First-principles data

Q: What does r²SCAN + SOC give for VNi2Pd in I4/mmm, tetragonal?
A: The magnetocrystalline anisotropy constant is 0.10 MJ/m³ and the E_MAE is 0.031 meV per magnetic atom.

Q: What does r²SCAN give for Na4GaRh3S8 in R-3m, rhombohedral?
A: The splitting of the top two valence bands is 0.00 eV.

Task: estimate the HSE result for SnSO4 in P-1.
Answer: calculated bandgap energy 4.90 eV

Task: estimate the r²SCAN result for NbPd2Cu in I4/mmm.
Answer: C11 246 GPa, C12 200 GPa, C13 160 GPa, C33 304 GPa, C44 92.4 GPa and C66 127 GPa